[r²SCAN on HSE06 geometries] anatase TiO₂, Co_Ti defect, charge +1, spin 1, about Cs symmetry, nucleus: O with 1 Co at 1.90 Å and 2 Ti at 1.92 to 1.98 Å, 1.9 Å from the atom with the most spin, mean of 2 alike (remark: a lower, rearranged state exists): C_Q(¹⁷O) = -5.48 MHz, integrated spin magnetization in the atom's Voronoi volume = -0.026 electrons
[r²SCAN on HSE06 geometries] monoclinic ZrO₂ (P2₁/c, no. 14), Ga_Zr defect, charge +2, spin 3/2, about C1 symmetry, nucleus: O with 1 Ga at 1.92 Å and 3 Zr at 2.22 to 2.47 Å, 3.25 Å from the atom with the most spin (remark: a lower, rearranged state exists): C_Q(¹⁷O) = -2.58 MHz, integrated spin magnetization in the atom's Voronoi volume = 0.057 electrons
[r²SCAN on HSE06 geometries] monoclinic HfO₂ (P2₁/c, no. 14), Lu_Hf-Sc_Hf, charge -1, spin 1/2, about C1 symmetry, nucleus: O with 3 Hf at 2.04 to 2.19 Å, 2.71 Å from the atom with the most spin (remark: this charge is never the stable one; the sign means little, as η is near 1): C_Q(¹⁷O) = -1.63 MHz
[hybrid DFT (HSE06)] wurtzite ZnO (P63mc), Cu on Zn's site next to Mg on Zn's site, charge +1, spin 1, about C1 symmetry, nucleus: O with 1 Cu at 1.89 Å, 1 Mg at 1.97 Å and 2 Zn at 2.03 to 2.04 Å, 1.89 Å from the atom with the most spin (remark: the sign means little, as η is near 1): C_Q(¹⁷O) = 3.17 MHz, EFG asymmetry parameter η = 0.94
[r²SCAN on HSE06 geometries] zircon-type HfSiO₄, Zn_Hf defect, charge -1, spin 1/2, about Cs symmetry, nucleus: O with 1 Si at 1.63 Å and 2 Hf at 2.12 to 2.30 Å, 2.64 Å from the atom with the most spin, mean of 2 alike (remark: this charge is never the stable one): C_Q(¹⁷O) = -2.41 MHz, integrated spin magnetization in the atom's Voronoi volume = 0.052 electrons
[r²SCAN on HSE06 geometries] zircon-type ZrSiO₄, La_Zr defect, charge 0, spin 1/2, about C1 symmetry, nucleus: O with 1 Si at 1.59 Å, 1 Zr at 2.13 Å and 1 La at 2.46 Å, 2.43 Å from the atom with the most spin (remark: the defect's images may have set the spin's place): C_Q(¹⁷O) = 3.43 MHz, integrated spin magnetization in the atom's Voronoi volume = 0.102 electrons
[r²SCAN on HSE06 geometries] sapphire (Al₂O₃), C_O-Si_Al, charge +2, spin 1/2, about C1 symmetry, nucleus: O with 4 Al at 1.83 to 1.99 Å, 2.51 Å from the atom with the most spin: C_Q(¹⁷O) = 2.40 MHz, integrated spin magnetization in the atom's Voronoi volume = 0.056 electrons
[r²SCAN on HSE06 geometries] β-Ga₂O₃, Mg_Ga-Mg_Ga, charge 0, spin 1, on the Ga site with 4 O at a mean 1.84 Å and the Ga site with 6 O at a mean 2.00 Å, about C1 symmetry, nucleus: O with 2 Ga at 1.90 to 2.05 Å and 1 Mg at 1.99 Å, 3.17 Å from the atom with the most spin: C_Q(¹⁷O) = -8.17 MHz, integrated spin magnetization in the atom's Voronoi volume = 0.617 electrons